[a collision-limit estimate on ωB97M-V//PBE0-D3(BJ)] the gas-phase reaction GeH2Et2 → GeHEt2 + H (remark: not checked against measurements): log10 of the upper-bound first-order rate constant (s⁻¹) in the high-pressure limit at 200 °C = -21.9, log10 of the upper-bound first-order rate constant (s⁻¹) in the high-pressure limit at 300 °C = -15.1, log10 of the upper-bound first-order rate constant (s⁻¹) in the high-pressure limit at 400 °C = -10.3